Calculated properties

With HISS, we obtain for C substituting for O near the a-SiO₂/a-InGaZnO₄ interface (1.7 Å from interface 1 on the amorphous InGaZnO₄ side) (remark: one site in one model; one charge is only metastable; the glass itself may hold the carrier; includes a wider rearrangement of the stack; the same calculation in HSE06 missed its lab check) a defect level (+1/0) above EV of a-InGaZnO₄ of 3.71 eV.